First-principles data

* hexagonal La2O3 (P-3m1), Sn on La's site, charge 0, spin 1/2, about C3v symmetry, nucleus: La with 7 O at 2.35 to 2.71 Å, 3.63 Å from the atom with the most spin, mean of 3 alike: DD-PBE0 on HSE06 geometries (remark: this charge is never the stable one; the isotropic part lacks core polarization) isotropic ¹³⁹La hyperfine coupling a 10.2 MHz, axial ¹³⁹La hyperfine coupling b (A∥ = a + 2b) 0.60 MHz
* baddeleyite (ZrO2), La_Zr–V_O center, charge 0, spin 1/2, on the O site with 3 Zr at a mean 2.09 Å, about C1 symmetry, nucleus: La with 7 O at 2.24 to 3.13 Å, part of the defect, 3.38 Å from the atom with the most spin: DD-PBE0 on HSE06 geometries (remark: hardly checked against measurements for such a metal; the isotropic part lacks core polarization) isotropic ¹³⁹La hyperfine coupling a 334 MHz, axial ¹³⁹La hyperfine coupling b (A∥ = a + 2b) 39.3 MHz
* HfZrO4 (No. 7), La_Zr–W_Hf center, polar orthorhombic phase, Hf and Zr in alternate (001) planes, charge -1, spin 1, about C1 symmetry, nucleus: La with 8 O at 2.24 to 2.90 Å, part of the defect, 3.76 Å from the atom with the most spin: HSE06 (remark: hardly checked against measurements for such a metal; the isotropic part lacks core polarization) isotropic ¹³⁹La hyperfine coupling a -0.51 MHz, axial ¹³⁹La hyperfine coupling b (A∥ = a + 2b) -0.59 MHz
* zircon (ZrSiO4), La_Zr–La_Zr center, charge -1, spin 1/2, about Cs symmetry, nucleus: La with 8 O at 2.29 to 2.53 Å, part of the defect, 2.41 Å from the atom with the most spin: r2SCAN on HSE06 geometries (remark: the isotropic part lacks core polarization) isotropic ¹³⁹La hyperfine coupling a -1.38 MHz, axial ¹³⁹La hyperfine coupling b (A∥ = a + 2b) 47.2 MHz